First-principles data

compound, space group, functional, result
Ba4Lu6O13, Iba2, r²SCAN, electron density of states mass 0.51 m_e; effective density of conduction states at 300 K 9e+18 per cm³; distance to the next conduction band 0.92 eV; hole mass 1.2 m_e; hole density of states mass 2.2 m_e; effective density of valence states at 300 K 8.3e+19 per cm³
AuAg5F8, No. 82, r²SCAN, electron density of states mass 6.7 m_e; effective density of conduction states at 300 K 4.3e+20 per cm³; distance to the next conduction band 0.39 eV; hole mass 7.1 m_e; hole density of states mass 6.6 m_e; effective density of valence states at 300 K 4.2e+20 per cm³
YTlSe2, No. 194, r2SCAN+rVV10, electron density of states mass 0.81 m_e; effective density of conduction states at 300 K 1.8e+19 per cm³; distance to the next conduction band 0.08 eV; hole mass 0.30 m_e; hole density of states mass 0.33 m_e; effective density of valence states at 300 K 4.7e+18 per cm³
C10H4F2, P21/c, r2SCAN+rVV10, electron density of states mass 2.1 m_e; effective density of conduction states at 300 K 7.7e+19 per cm³; distance to the next conduction band 0.03 eV; hole mass 8.1 m_e; hole density of states mass 7.6 m_e; effective density of valence states at 300 K 5.3e+20 per cm³
ordered Rb0.5K0.5AuS, No. 38, r2SCAN+rVV10, electron density of states mass 0.81 m_e; effective density of conduction states at 300 K 1.8e+19 per cm³; distance to the next conduction band 0.16 eV; hole mass 1.1 m_e; hole density of states mass 1.2 m_e; effective density of valence states at 300 K 3.4e+19 per cm³
BiCsGeI6, No. 149, r2SCAN+rVV10, electron density of states mass 1.6 m_e; effective density of conduction states at 300 K 5.1e+19 per cm³; distance to the next conduction band 0.08 eV; hole mass 18 m_e; hole density of states mass 19 m_e; effective density of valence states at 300 K 2.1e+21 per cm³
UMnPb2O6, No. 12, r2SCAN+U, electron density of states mass 13 m_e; effective density of conduction states at 300 K 1.1e+21 per cm³; distance to the next conduction band of its spin 0.49 eV; distance to the conduction bottom of the other spin 0.13 eV; hole mass 2.2 m_e; hole density of states mass 2.5 m_e
CuLi2IBr2, No. 36, r2SCAN+rVV10, electron density of states mass 0.33 m_e; effective density of conduction states at 300 K 4.8e+18 per cm³; distance to the next conduction band 1.10 eV; hole mass 7.5 m_e; hole density of states mass 13 m_e; effective density of valence states at 300 K 1.2e+21 per cm³
Ti2PbO5, No. 59, r²SCAN, electron density of states mass 4.1 m_e; effective density of conduction states at 300 K 2.1e+20 per cm³; distance to the next conduction band 0.25 eV; hole mass 1.8 m_e; hole density of states mass 2.7 m_e; effective density of valence states at 300 K 1.1e+20 per cm³
MgTi2O5 (magnesium dititanate), No. 4, r²SCAN, electron density of states mass 5.7 m_e; effective density of conduction states at 300 K 3.4e+20 per cm³; distance to the next conduction band 0.00 eV; hole mass 3.1 m_e; hole density of states mass 3.5 m_e; effective density of valence states at 300 K 1.6e+20 per cm³
C20H22Cl2N2O6PdS2, P-1, r2SCAN+rVV10, electron density of states mass 8.7 m_e; effective density of conduction states at 300 K 6.4e+20 per cm³; distance to the next conduction band 0.01 eV; hole mass 27 m_e; hole density of states mass 15 m_e; effective density of valence states at 300 K 1.4e+21 per cm³
TcSbO2F8, No. 14, r2SCAN+rVV10, electron density of states mass 24 m_e; effective density of conduction states at 300 K 2.9e+21 per cm³; distance to the next conduction band 0.00 eV; hole density of states mass 25 m_e; effective density of valence states at 300 K 3.1e+21 per cm³; distance to the next valence band 0.00 eV